DFT results

DFT (r2SCAN) predicts that silver sulfide (Ag₂S) [Cmcm, no. 63] has a net magnetization of 0.0 μB per atom.

DFT (r2SCAN) predicts that OsInGa2 [Pmn21] has a volume per atom of 19 Å^3/atom.

r²SCAN+U gives NiAlF6 [P-1] a volume per atom of 11 Å^3/atom.

r²SCAN+U gives TiNi₂Li₂O₅ [C2/c, no. 15] a net magnetization of 0.0 μB per atom.